First-principles data

With DFT-r2SCAN, we obtain for NaGaH4 in P21/c a mass loss as H₂ in the first decomposition step of 2.08 %. Calculations on Y3PdH5 in Pmmm with DFT-r2SCAN yield a mass loss as H₂ in the first decomposition step of 0.12 %.